Formula; System; Theory; Result
gaseous Ta(NtBu)H2; name: (tert-butylimido)dihydridotantalum; ωB97M-V//ωB97X-D3(BJ); cation relaxation energy (E_relaxed − E_neutral geometry) -0.41 eV
gaseous SiH3(dmp); name: (3-dimethylaminopropyl)silane; ωB97M-V//ωB97X-D3(BJ); energy of the optimised, rearranged cation relative to the vertically ionised molecule -0.85 eV